First-principles data

Crystal	Space group	Case	Functional	Remark	Result
HfZrO4	Pc	F on O's site next to Ta on Hf's site, polar orthorhombic phase, Hf and Zr in alternate (001) planes, charge -1, spin 1/2, on the O site with 2 Hf and 2 Zr at a mean 2.19 Å, about C1 symmetry, nucleus: Ta with 6 O at 1.99 to 2.42 Å and 1 Zr at 2.91 Å, part of the defect and with the most spin	HSE06	this charge is never the stable one	local spin population from Voronoi analysis 0.582 electrons; spin-up minus spin-down s occupation in the atom's PAW sphere 0.107 electrons; atomic p spin population ρp (PAW sphere) 0.001 electrons; d-orbital spin population in the atom's PAW sphere 0.523 electrons; f-orbital spin population in the atom's PAW sphere 0.001 electrons
the reaction Hf(N(CH3)2)3(Cp)* → Hf(N(CH3)2)3* + (Cp)* on Si-terminated HfSi(210) (axes b < c < a)	-	-	harmonic transition-state theory on rev-vdW-DF2	this method missed its lab check on barriers; DFT didn't follow the whole path	log10 kf(200 °C) in s⁻¹ 7.8; log10 kf(300 °C) in s⁻¹ 8.7; log10 kf(400 °C) in s⁻¹ 9.3; common logarithm of the rate constant of the back reaction in s⁻¹ per site, at 300 °C and unit coverages -5.3; log10 of the reaction probability per gas-surface collision at 300 °C 0.0
bare MgO(100) surface	-	C atom (bonded to 2 C and F, and to Mg of the surface) of intact adsorbed hexafluorobutadiene, adsorbed at an areal density of 0.71/nm²	r2SCAN ΔSCF on r2SCAN+rVV10 geometries	its lab check passed, but had no case like this; at best metastable, as a reacted form is lower	C 1s core ionization energy (relative to the vacuum level of the surface with no adsorbate, calibrated using one experimental peak) 290.21 eV
WO2(ads) → WO(ads) + O(ads) on tetragonal WSi2(112) (Si termination, Si precoverage 16.9 nm⁻²)	-	1.24 nm² surface supercell	harmonic transition-state theory on RPBE//rev-vdW-DF2	the surface itself rearranges; the layer rearranges into a lower form than its reference; the layer has a lower arrangement that the search missed	common logarithm of the rate constant of the back reaction in s⁻¹ per site, at 300 °C and unit coverages 2.7
vitreous Zr2Al2O7	-	one Ne atom, at one cell's bottleneck, in a ring of 2 Al, 3 Zr and 5 O atoms, centred 1.5 Å from the nearest atom of the undisturbed glass, closest contact Ne to O 2.22 Å	r2SCAN+rVV10	not checked against measurements; a learned potential made the glass; bonds of the glass change	overall permeation barrier along the optimal minimum-energy path (MEP) through the glass, referenced to the isolated gas species 3.30 eV; diffusion activation energy ED (maximum along the most favourable pathway through the glass, measured from the most stable site) 2.41 eV; ΔE_ZPE for the barrier to permeation 0.04 eV
oxidative addition of SiH2Cl2 to Ir(hfac)(CO)2 in the gas phase, giving IrH(SiHCl2)(hfac)(CO)2	-	hfac: hexafluoroacetylacetonate	PBE0-D3(BJ)//ωB97X-D3(BJ)	the same calculation in ωB97M-V missed its lab check on activation energies	ΔH‡ (298 K, singlet path, vs. separated reactants) 42.4 kJ mol⁻¹
heavily doped CdTe (F-43m) with 6.25% substitution of Te by Cl ([Cl] = 9.0×10²⁰ cm⁻³)	-	periodic doping, neutral charge state, lattice vectors held at pristine r2SCAN+rVV10 values, SOC off	r2SCAN	the same calculation in HSE06 missed its lab check; the mass is rough, as the band is strongly mixed; the sampled k-points may miss some valleys	electron optical effective mass 0.382 mₑ; Drude plasma frequency 1.81 eV
amorphous oxide of In and Ga in the atomic ratio 1:5	-	In atom (with a share of the trapped electrons; neighbours O at 2.15, 2.17 and 2.23 Å; nearest metal In at 2.86 Å; 3.82 Å from the defect) at interstitial H (charge -1; as a hydroxyl; nearest metals Ga at 2.5 Å, Ga at 2.6 Å, Ga at 2.8 Å, Ga at 3.0 Å and Ga at 3.2 Å)	LAK on r2SCAN geometries	such values missed their lab check, which had only other elements; a learned potential made the glass; metals trap two of the electrons, and in HSE06 such forms are almost never as stable as charge +1; includes a lasting rearrangement of the glass	C_Q(¹¹⁵In) -304 MHz; η (EFG) 0.79
a-InGaZnO4 (low density, 4.75 g/cc)	-	In atom (with a share of the trapped electrons; neighbours O at 2.14, 2.16 and 2.18 Å; nearest metal In at 2.96 Å; 3.56 Å from the defect) at interstitial H (charge -1; as a hydroxyl; nearest metals In at 2.5 Å, Zn at 2.7 Å, Zn at 2.7 Å, In at 3.6 Å and Ga at 3.6 Å)	HSE06 on r2SCAN geometries	such values missed their lab check, which had only other elements; a learned potential made the glass; metals trap two of the electrons, and in HSE06 such forms are almost never as stable as charge +1	C_Q(¹¹⁵In) -216 MHz; η (EFG) 0.70
reaction Ti(CH3)2Cp2* → Ti(cyclo[CCHCHCHCH])(CH3)2(Cp)* + H* on N/Ti-terminated TiN(100)	-	-	RPBE//rev-vdW-DF2	the top lies below the separated reactants or products	apparent activation barrier, referenced to the gas-phase reactant 1.86 eV
corundum (Al2O3)	-	C_{Al}–V_{O}, total magnetic moment 0 μB for q = +3 and 1 μB for q = +2, metastable configuration at q = +2	DD-r2SCAN	it has rearranged away from the named sites; one charge is never the lowest (negative U); an unsure charge correction; such values missed their lab check	vertical emission energy for radiative electron capture at charge state +3 3.28 eV; vertical excitation energy from the defect level to the CBM, initial charge state +2 6.90 eV; vertical transition energy for radiative hole capture, initial charge state +2 3.25 eV; vertical optical transition energy for hole ionization at q = +3 6.87 eV
tetragonal ZrSiO4	#141	V_{O}–H_{i}, charge 0, spin 1/2, about Cs symmetry, nucleus: Si with 4 O at 1.63 Å, 3.62 Å from the atom with the most spin	r2SCAN on HSE06 geometries	this charge is never the stable one; the isotropic part lacks core polarization	A_iso(²⁹Si) -36.2 MHz; A_dip(²⁹Si) (A∥ = A_iso + 2A_dip) -0.81 MHz